Computed values

Q: What does WC give for Ba2SrV2O8 (barium strontium vanadium oxide) (R-3m) (remark: doubtful: it includes the strain energy of another functional's geometry)?
A: The enthalpy of mixing ΔH_mix from the R-3m end members Ba3V2O8 and Sr3V2O8 is 17.11 meV/atom.